DFT results

formula & case & functional & remark & σ$_{xx}$ of the identically strained bulk (x ∥ 7.01 Å in-plane lattice vector, tensile > 0) [GPa] & in-plane stress perpendicular to the 7.01 Å cell edge in the bulk crystal at the same strain (tensile positive) [GPa] & magnitude of the in-plane shear component of the bulk stress tensor at the same strain (x along the 7.01 Å cell vector) [GPa] & surface stress σ$_{s}$ parallel to the 7.01 Å side of the cell (+ tensile, − compressive) [N/m] & in-plane surface stress normal to the 7.01 Å lattice vector (positive = tensile) [N/m] & shear surface stress along the 7.01 Å cell edge (absolute value) [N/m] \\
\hline
isolated HfO$_{2}$(110) slab of 5 cation layers cleaved from the bulk polar orthorhombic Pmn21 phase & indexed on a 3.4 × 5.1 × 3.8 Å cell, at -3% biaxial strain, bare & r2SCAN+rVV10 & not checked against measurements & -9.70 & -6.64 & 3.03 & 4.95 & 4.14 & 0.75 \\